DFT results

Calculations on a Ga atom (bonded to 4 O; 3.29 Å from the defect) at interstitial H (charge -1; as a hydroxyl; nearest metals Zn at 2.6 Å, In at 2.7 Å, In at 2.7 Å, Ga at 3.0 Å and Ga at 3.3 Å) in underdense amorphous InGaZnO4 of density 5.24 g/cm³ with r²SCAN (remark: not checked against measurements; a learned potential made the glass; metals trap two of the electrons, and in HSE06 such forms are almost never as stable as charge +1; includes a lasting rearrangement of the glass; without the cell's charged background, about 0.2 eV higher per unit of positive charge; with the core hole its sign may differ) yield an initial-state Ga 1s binding-energy shift (relative to its element's mean in the defect-free film) of -0.04 eV and an initial-state Ga 1s binding-energy shift (relative to the same atom without the defect) of -0.22 eV.